Simulation summary

intermetallic Nb2CuZn2Al (Cmcm, No. 63); r²SCAN; atomic volume 14.6 Å^3/atom
barium tin fluoride BaSnF6 (R-3, No. 148); r²SCAN; volumetric mass density 5.26 g/cc; E_hull (compound itself excluded from the hull) -105 meV/atom; atomisation energy per atom 4.69 eV atom⁻¹
MoB2O6 (P-1, No. 2); r²SCAN; atomic volume 14.6 Å^3/atom
Sc7GeS5 (Cmcm, No. 63); r²SCAN+rVV10; modulus of elasticity in shear 56 GPa; E 142 GPa
Ni7H8 (Fm-3m), (311) surface; RPBE; RPBE ΔE_ads(*H) -0.44 eV
InP2O2N3 (P21/c); r²SCAN; volumetric mass density 4.77 g/cc; atomisation energy per atom 4.79 eV atom⁻¹
Zr4MoGe3 (I4/mcm), (301) surface; LDA; γ_surf 2.19 J m⁻²
YHf2Zr10C8O8 (C2/m); r²SCAN; modulus of elasticity in shear 98 GPa; E 238 GPa